| Formula | Symmetry | Theory | Result |
|---|---|---|---|
| rhombohedral ZrHfGeN | R3m, No. 160 | GGA-PBEsol | calculated density 9.665 g/cm^3; mean nearest-neighbor separation 2.376 Å; lattice parameter along the a axis 3.242 Å; length of lattice vector c 20.18 Å; average distance from the Ge site to its 6 nearest neighbors 2.841 Å |
| wurtzite GaSb | - | WC | atomic volume 29 Å^3/atom |